| formula | symmetry | system | theory | electron affinity [eV] |
|---|---|---|---|---|
| WTiO4 | P21212 | (100) surface, 9.3 Å film | PBEsol | 5.1 |
| Al2SiSe | I-42d | (110) surface, 8.0 Å film | r2SCAN | 4.2 |
| ScI3 | - | Y substituting for Sc in a sheet, 1 in 8 | HSE06 | 3.6 |
| (11-20)-oriented trigonal H6LiRb2Rh surface | P-3m1, #164 | 11.8 Å thick | r2SCAN | 1.3 |